Formula  Case  Theory  Remark  Contribution of layer 2 from the bottom to the conduction band minimum [%]  Contribution of layer 3 from the bottom to the conduction band minimum [%]
MoSe$_{2}$/MoSe$_{2}$/WSe$_{2}$ trilayer (bottom to top) with AbA BaB AbA stacking  stacking notation starts at the bottom, capitals mark anions, common in-plane lattice imposed on the layers  HSE06 on r2SCAN+rVV10 geometries  not checked against measurements  54  8